| crystal | space group | system | functional | remark | result |
|---|---|---|---|---|---|
| MgO | Fm-3m | vacancy of Mg next to a vacancy of O, in its lowest form at each charge | HSE06 | not checked against measurements | (-1/-2) level relative to the valence band maximum 4.99 eV; pressure coefficient of the energy separation from the VBM up to the (-1/-2) level 19 meV/GPa; rate of change with pressure of E_C − E_T for the (-1/-2) level 45 meV/GPa |
| polar o-HfO2 with 6.25% of the cations replaced by Al and 1.56% of the O sites left vacant as compensation | - | (001) film, +2% biaxial strain, Hf30Al2O63 SQS cell, single domain, axis 1 = long axis, axis 3 ∥ P (fluorite reference) | PBEsol | not checked against measurements | e33 -1.77 C/m²; e31 -2.81 C/m²; e32 -1.64 C/m²; e15 -0.61 C/m²; e24 0.70 C/m² |
| aqueous Si(OH)F2-OSiH3 + F⁻ reaction (Si–O cleavage, SiO2 cluster model) | - | 6 additional explicit H₂O, etchant at 1 mol L⁻¹, associative reaction path | ωB97M-V/SMD//B3LYP-D4 | this method missed its lab check; in ωB97M-V/SMD it lies below a neighboring minimum, so is no barrier from that side | G(TS1) − G(separated reactants) for Si–F formation at 25 °C 4.6 kJ mol⁻¹; G(TS3, H transfer) − G(isolated reactants) at 25 °C 23.0 kJ mol⁻¹; G(TS4) − G(separated reactants) for H transfer at 25 °C 25.6 kJ mol⁻¹ |
| 8-formula-unit anatase TiO2 cell containing 2 substitutional La_Ti and 2 interstitial H_i | - | lowest-energy configuration found, zero stress | HSE06 on r2SCAN+rVV10 geometries | the same calculation in r2SCAN+rVV10 missed its lab check; the rutile cell is probably only metastable; the rutile cell is partly reconstructed; the anatase cell is partly reconstructed; these methods wrongly put other TiO2 phases below rutile | energy difference ΔE relative to the rutile structure -165.0 meV per formula unit |
| non-crystalline In–Ga–Zn oxide with [In]:[Ga]:[Zn] = 2:1:3 | - | In atom (neighbours O at 2.07, 2.10, 2.15 and 2.25 Å; nearest metal Zn at 2.95 Å; 1.9 Å from the defect) with the most spin in its sphere at an O vacancy (charge +1; the missing O was bonded to 2 In, 1 Ga and 1 Zn; nearest metals In at 1.9 Å, Zn at 2.2 Å, Ga at 2.3 Å, In at 2.8 Å and Zn at 3.7 Å) | r2SCAN | a learned potential made the glass; this form is never the stable one in HSE06 | s-projected atomic spin population (PAW sphere) 0.085 electrons; atomic p spin population (PAW sphere) 0.079 electrons; d-orbital spin population in the atom's PAW sphere 0.006 electrons |
| amorphous In-Ga-O with In:Ga = 2:1 | - | In atom (bonded to 6 O; to 5 O without the defect; 2.70 Å from the defect) at interstitial H (charge -1; as a hydroxyl; nearest metals Ga at 2.4 Å, In at 2.5 Å, Ga at 2.6 Å, In at 2.6 Å and In at 2.7 Å) | r2SCAN | not checked against measurements; a learned potential made the glass; metals trap two of the electrons, and in HSE06 such forms are almost never as stable as charge +1; without the cell's charged background, about 0.2 eV higher per unit of positive charge; with the core hole its sign may differ | initial-state chemical shift of the In 1s binding energy from its mean in the defect-free film -0.32 eV; defect-induced initial-state shift in the In 1s binding energy of the same atom -0.04 eV |
| an isolated pair of neutral Al and Ta atoms | - | lowest electronic state found, head-on collision, by centre-of-mass energy | scalar-relativistic CCSD(T) | not checked against measurements | closest-approach distance at 300 eV 0.778 Å; closest-approach distance at 3000 eV 0.3817 Å |
| amorphous InGaZnO4 (cooled at 3 K/ps) | - | O atom (bonded to 1 In, 1 Ga and 1 Zn; 3.46 Å from the defect) at interstitial H (charge -1; as H on metal; nearest metals Zn at 1.6 Å, Zn at 1.7 Å, Ga at 2.7 Å, In at 2.9 Å and In at 3.3 Å) | LAK on r2SCAN geometries | such values missed their lab check; a learned potential made the glass; usually not the lowest form at this charge | C_Q (e²qQ/h) of ¹⁷O 5.05 MHz |